Calculated properties

When ThPtGa$_3$(112) [I4mm] is calculated with RPBE, the adsorption energy of H by RPBE is -0.013 eV, the adsorption energy of CO by RPBE is -0.74 eV and the adsorption energy of H less that of CO by RPBE is 0.73 eV.
When Sc2HfO5 [Cmc21] is calculated with r2SCAN meta-GGA, the net moment is 0.00 μB/atom.
We ran r²SCAN+rVV10 on Te$_{17}$Se$_{12}$(01$\bar{1}$) [P1] (remark: may be polar) and found that its surface energy is 0.20 J/m2.
When calcium metavanadate [C2/m] is calculated with r2SCAN meta-GGA, the elongation of the equilibrium shape is 1.37, the flatness of the equilibrium shape is 1.013, the share of the equilibrium shape on its main form of face is 52 %, the mean surface energy of the equilibrium shape is 0.50 J/m², the formation energy of a 5 nm particle is -2.754 eV per atom and the sphericity of the equilibrium shape is 0.84.
We ran r2SCAN meta-GGA on Zn15PdO16 [P1] (remark: the magnetic order is undecided) and found that its largest atomic moment is 1.12 μB, its magnetisation is 0.06 T and its lead of parallel spins over the best other order is 0.0 meV per magnetic atom.
When TlBi$_2$O$_6$ [P4$_2$/mnm] is calculated with r2SCAN meta-GGA, the net moment is 0.00 μB/atom.
We ran r2SCAN meta-GGA on D03-ordered Fe$_3$Co and found that its net moment is 2.43 μB/atom. In experiments on Fe3Co (phase not stated), the saturation moment per atom is 2.5 μB (approximate peak value of Fe-Co alloys near this composition).
When Zr$_3$SnO$_8$ [P2] is calculated with DD-RSH-CAM with spin-orbit coupling, the computed band gap is 6.40 eV.
We ran r²SCAN with the RPA's correction on a neutral missing palladium atom ($\mathrm{v_{Pd}}$) in Heusler Pd$_2$TiAl [Fm$\bar{3}$m] and found that its energy of a vacancy of Pd with the RPA's correction is 1.86 eV.
When Sm$_3$TmO$_6$ [R$\bar{3}$] is calculated with HSE06 hybrid DFT, the density is 7.58 g/cm³ and the energy above competing phases is -2 meV/atom.
We ran an optimally tuned hybrid (PBE-based) on Cu$_2$ZnSiSe$_3$S [Cm] and found that its tuned share of exact exchange at short range is 26.8 % and its spread of the Wannier function that it's tuned on is 0.75 Å².
We ran r2SCAN meta-GGA on BaLu$_2$ZnO$_5$ [Pnma] and found that its shear modulus is 73 GPa and its Young's modulus is 188 GPa.